crystal  symmetry  system  method  remark  result
monoclinic FeVY$_{2}$O$_{2}$Se$_{4}$  C2/m, #12  -  AM05  -  magnetic moment 0.3 μB per atom
tetragonal Ag$_{2}$ZnPbTe$_{4}$ (silver zinc lead telluride)  I$\bar{4}$2m, #121  pressure: 3 GPa  DFT-r2SCAN  without LO-TO splitting  top zone-centre optical mode 200 1/cm
monoclinic Cu$_{2}$MgSiSeTe$_{3}$  Cm, #8  -  HISS  -  V/N 26 Å³ per atom
monoclinic Ca$_{5}$Te$_{3}$SSe  Cm, #8  -  DFT-PBEsol  -  bulk modulus K 45 GPa
Mg2HgZnTeS3  Cm  -  DFT-PBEsol  -  electron effective mass 0.16 m_0
trigonal Ga$_{3}$NAs$_{2}$  P3m1, #156  pressure: 1.5 GPa  rev-vdW-DF2  -  electronic DOS in a window of about ±0.2 eV centered on the Fermi energy 0.097 states/eV per atom
tetragonal CsCo$_{2}$P$_{2}$ (cesium cobalt phosphide)  I4/mmm, #139  -  GAM  -  electronic DOS in a window of about ±0.2 eV centered on the Fermi energy 0.651 states/eV per atom; G$_{VRH}$ 32.36 GPa; aggregate Young's modulus Y (VRH) 80.41 GPa; c$_{11}$ 126.5 GPa; c$_{12}$ 23.54 GPa; c$_{13}$ 25.87 GPa
orthorhombic V$_{3}$B$_{4}$ (vanadium boride)  Immm, #71  -  MS-PBEl  -  electronic DOS in a window of about ±0.2 eV centered on the Fermi energy 0.391 states/eV per atom
orthorhombic CaTlCsBrI$_{3}$  Imm2, #44  -  DFT-HSE06  -  calculated E$_{g}$^dir 4.230 eV
BaRuCoAs2  I-4m2  -  r2SCAN+SOC  -  V/N 21 Å³ per atom
tetragonal Ni$_{4}$PdPt$_{3}$ intermetallic  I4/mmm, #139  -  DFT-r2SCAN  -  formation energy -0.1 eV/atom
cubic V$_{3}$Mo$_{5}$ intermetallic  Im$\bar{3}$m, #229  -  DFT-r2SCAN  -  V/N 15 Å³ per atom
trigonal ZrCo$_{2}$P$_{2}$ (zirconium cobalt phosphide)  P$\bar{3}$m1, #164  -  DFT-r2SCAN  -  bulk resistivity at room temperature 39 micro-ohm cm
monoclinic SrNb$_{2}$O$_{6}$ (strontium metaniobate)  C2/m, #12  -  DFT-r2SCAN  -  electron effective mass 1.14 m_0
trigonal Si$_{5}$C  P3m1, #156  pressure: 4 GPa  GFN1-xTB (tight binding)  -  electronic DOS in a window of about ±0.2 eV centered on the Fermi energy 0.059 states/eV per atom
YSc3Cu4  P4/mmm  -  DFT-r2SCAN  -  electronic DOS in a window of about ±0.2 eV centered on the Fermi energy 0.612 states/eV per atom